crystal; symmetry; system; theory; remark; result
clean (111) surface of iridium; -; C atom (bonded to 3 H and S) of intact adsorbed MeSH, coverage 0.98 per nm²; r2SCAN on r2SCAN+rVV10 geometries; -; "ground-state Bader charge of C -0.16 e; q_Bader(C) with the core hole (hole charge included) -1.15 e; adsorbate Bader electron gain in the core-hole state (overstates charge transfer) 0.54"
gas-phase dissociative ionization e⁻ + SeCl(OEt) → SeCl + OEt⁺ (rearranged) + 2 e⁻; -; -; CCSD(T)//ωB97X-D3(BJ); not checked against measurements; thermochemical threshold at 0 K 8.73 eV
clean m-HfO2(-111); -; "O atom (in HO2; bonded to O, and to 2 Hf of the surface) of reacted H2O2 (split into HO2 (on Hf) and H (on O)), coverage 0.76 per nm²"; HSE06 ΔSCF on r2SCAN+rVV10 geometries; "not checked against measurements; other products may be lower; less sure, as electrons probably drifted into a level that the hole pulls down"; O 1s XPS chemical shift vs. O bonded to both H and O in the free H2O2 molecule -3.39 eV
hexagonal Ti2AlC; P6_3/mmc; H hopping between interstitial positions; PBEsol on rescaled r2SCAN geometries; not checked against measurements; "energy barrier to diffusion parallel to the (001) plane uncorrected for zero-point vibrations 0.37 eV; activation energy for migration in the (001) plane including r2SCAN zero-point energy 0.32 eV"
Hf0.5Zr0.5O2:Sc (Pca2₁, 6.25% cation-site substitution, 1.56% of O sites vacant for charge balance); -; (001) film at -1% biaxial strain, one quasi-random Hf15Zr15Sc2O63 cell, uniform polarization reversal with the polar and spacer layers swapping roles; r2SCAN+rVV10; not checked against measurements; "polarization switching barrier 55.7 meV per formula unit; relative energy of the reversed state (initial state = 0, dopants not redistributed) 15.7 meV per formula unit; c-axis spontaneous polarization, half the polarization change on switching 52.8 μC/cm²"
parallel bilayer of HfS2 on H-MoTe2 midway between AbA BcA and AbA CaB stacking; -; sites lettered from the bottom, anions in capitals, strained to a common lattice; optB86b-vdW; "not checked against measurements; rough, as the gap is nearly or fully closed; sensitive to the choice of valence shells"; "ΔE relative to AbA BcA stacking 29.02 meV per unit cell; vdW gap d_vdW (atomic plane to atomic plane) 3.327 angstrom"
OH-terminated amorphous SiO2 (4.1 OH nm⁻²); -; "reaction [C2H3O2]* + Ru(acac)2(CO)2 → [C2H3O2]Ru(acac)2(CO)* + CO (Ru(acac)2(CO)2 = bis(acetylacetonato)dicarbonylruthenium) at a full inhibitor layer of acetic acid (bound by AcOH + OH* → C2H3O2* + H2O; 3.4 per nm²), less one molecule per cell,, 1.45 nm² cell"; r2SCAN+rVV10; "not checked against measurements; one patch of a glass that a learned potential made; the separated products may be too high; the slab has a lower form"; reaction energy to the fully separated products, referenced to the separated reactants 0.49 eV
reaction chain-C6* → CCCCC* + C* on Al/Ir-terminated IrAl(110); -; chain-C6: a chain of bare carbon atoms; RPBE//rev-vdW-DF2; -; energy barrier for the surface reaction from the adsorbed initial state 2.02 eV
adsorbed CH3OH on Al-terminated RuAl(100); -; -; rev-vdW-DF2; -; "ΔZPE_ads 0.05 eV; total net Bader charge summed over the adsorbate atoms -0.15 e; work function shift on adsorption at 1 adsorbate per 1.07 nm² -0.63 eV; ω_max of the adsorbate (harmonic) 3396 cm^-1"
C; Fd-3m; F migration by the interstitial mechanism, path: the lowest for long-range travel, charge -1; r2SCAN; "depends on the cell's size; a rival form or path lies close; this method missed its lab check"; "lowest principal component of the activation elastic dipole tensor, transition state minus the orientation average of the ground state (positive if the crystal expands) -28.1 eV; intermediate principal component of the activation elastic dipole, saddle point minus orientation-averaged ground state (positive if it expands the crystal) -1.6 eV; largest principal value of the saddle-point elastic dipole tensor relative to the orientationally averaged ground-state dipole tensor (positive for lattice expansion) 23.5 eV"
clean (0001) surface of ruthenium; -; "C atom (bonded to H and 2 C; one of 2 alike) of intact adsorbed Mo(C6H6)2, coverage 0.99 per nm²"; PBEsol ΔSCF on r2SCAN+rVV10 geometries; "not checked against measurements; partly dissociated, with a bond stretched by over 18%; at best metastable, as a reacted form is lower"; core-level C 1s binding-energy shift (relative to C bonded to H, 2 C and Mo in gaseous Mo(C6H6)2, after adding the adsorbate-free surface's work function) -0.50 eV
gaseous ZrF4; -; name: zirconium tetrafluoride; r2SCAN-D4//ωB97X-D3(BJ); not checked against measurements; "adiabatic ionization energy (AIE) 13.46 eV; electron affinity (adiabatic) 0.57 eV; VDE of the anion 1.83 eV"
splitting of surface-bound PH into adsorbed hydrogen and phosphorus atoms on Al-terminated CuAl2(001) in the θ phase; -; -; harmonic transition-state theory on rev-vdW-DF2; this method missed its lab check on barriers; "log10(kf/s⁻¹) at 200 °C 10.3; log10(kf/s⁻¹) at 300 °C 10.8; log10(kf/s⁻¹) at 400 °C 11.1; common logarithm of the rate constant of the back reaction in s⁻¹ per site, at 300 °C and unit coverages 7.5"
InGaZnO4 (amorphous); -; "Zn atom (bonded to 4 O; 3.42 Å from the defect) at interstitial H (charge +1; as a hydroxyl; nearest metals Zn at 2.3 Å, Ga at 2.5 Å, Zn at 2.6 Å, Ga at 2.7 Å and Zn at 3.4 Å)"; r2SCAN; "such values missed their lab check; a learned potential made the glass"; "⁶⁷Zn NMR quadrupolar coupling parameter C_Q 32.4 MHz; asymmetry parameter η of the electric field gradient tensor 0.23"
the third transition state in the aqueous cleavage of the Si-O bond of Si(OH)2F-OSiH3 (a cluster model of SiO2) by acid hydrolysis with H3O⁺; -; "3 further explicit waters, etchant at 1 mol/L, associative path; at this point: Si-O breaks"; B3LYP-D4/C-PCM; -; "Si–O distance to the leaving group 2.251 angstrom; magnitude of the imaginary frequency ν‡ 156 cm^-1"
the reaction Ti(N(CH3)2)(NH2)(Cp)* → Ti(NH2)(Cp)* + N(CH3)2* on N/Ti-terminated TiN(100); -; -; rev-vdW-DF2; this method puts whole depositions too far uphill; energy of reaction with all species adsorbed separately 1.01 eV
the gas-phase dissociative electron attachment e⁻ + ZrMeCl3 → ZrMeCl2⁻ + Cl; -; -; r2SCAN-D4//ωB97X-D3(BJ); "not checked against measurements; a ground state's spin is unsure"; thermochemical threshold at 0 K 4.14 eV
[WO2Cl(OH)(H2O)2]⁰(aq); -; distorted octahedral, singlet; ωB97M-V/SMD//B3LYP-D4 with no outer waters; -; "Wiberg index for the tungsten–chlorine bond 0.62; min. Wiberg BO for W–O(oxo) 1.70; max WBI(W–O_oxo) 1.73; tungsten–hydroxo Wiberg bond order (WBO) 0.80; lowest W–OH2 Wiberg bond index 0.21; largest W–water Wiberg bond order 0.23"
an O vacancy with added H near the interface of HfO2 on Si(001); -; 0.3 Å into the amorphous HfO2 from interface 1, the upper (001) face of Si against HfO2; HSE06; one site in one model; "net spin moment, q = 0 1 μ_B; shortest bond length of the H atom, to Si, charge state 0 1.51 angstrom; IAO charge of the H atom, charge state 0 -0.17 e; largest local magnetic moment by Hirshfeld analysis, on Si, charge state 0 0.47 μ_B"
hydroxylated monoclinic ZrO2(-111) with 4.5 bridging OH nm⁻²; -; "reaction [C2H5O]* + HfCl4 → Cl* + [C2H5O]HfCl3* at a full inhibitor layer of ethanol (bound by EtOH + OH* → C2H5O* + H2O; 4.5 per nm²), 1.33 nm² cell, gas at 10 Pa"; transition-state theory on ωB97M-V//r2SCAN+rVV10; "not checked against measurements; from a constrained structure, not a true saddle; in the adsorbed product the ligand only bridges to the surface; other bonds change too; the separated products may be too high; with estimated vibrations"; "log10 of the site-normalised net rate (s⁻¹) at 150 °C, parallel reactions not considered 4.2; log10 of the site-normalised net rate (s⁻¹) at 250 °C, parallel reactions not considered 4.1; log10 of the site-normalised net rate (s⁻¹) at 350 °C, parallel reactions not considered 4.0"
Ni2Si; Pnma; -; TASK; not checked against measurements; "ballistic-limit conductance per cross-sectional area, current crossing the (001) plane 0.608 ×10¹⁵ S/m²; ballistic-limit conductance per cross-sectional area, current crossing the (100) plane 0.687 ×10¹⁵ S/m²; ballistic-limit conductance per cross-sectional area, current crossing the (010) plane 0.657 ×10¹⁵ S/m²; ballistic-limit conductance per cross-sectional area, current crossing the (110) plane 0.682 ×10¹⁵ S/m²; ballistic-limit conductance per cross-sectional area, current crossing the (101) plane 0.680 ×10¹⁵ S/m²; ballistic-limit conductance per cross-sectional area, current crossing the (011) plane 0.648 ×10¹⁵ S/m²"
β-phase Ga2O3 (C2/m) at a doping level of 3.2×10²¹ cm⁻³ (Cl substituting for 5.56% of the O atoms); -; periodic array of neutral dopants, site beside 3 Ga (1 of them tetrahedral), at the undoped r2SCAN lattice, no spin-orbit coupling; TASK on r2SCAN geometries; not checked against measurements; number of free electrons donated by each dopant atom 1
OH-terminated amorphous TiO2 (4.1 OH nm⁻²); -; full inhibitor layer of acetylacetone (enol) (bound by Hacac + OH* → C5H7O2* + H2O), 1.46 nm² cell, 2.0 molecules per nm²; r2SCAN+rVV10; "one patch of a glass that a learned potential made; sensitive to the site"; "largest gap diameter with the least tightly bound molecule missing 6.5 angstrom; van der Waals surface coverage 0.64; diameter of the largest gap in the layer 4.3 angstrom; average height of each molecule's highest atom above the surface 3.3 angstrom"
F-43m InP host with selenium incorporated at 1.56% of the phosphorus lattice positions (3.1×10²⁰ cm⁻³); -; periodic array of neutral dopants, at the undoped r2SCAN+rVV10 lattice, no spin-orbit coupling; r2SCAN; not checked against measurements; number of free electrons donated by each dopant atom 1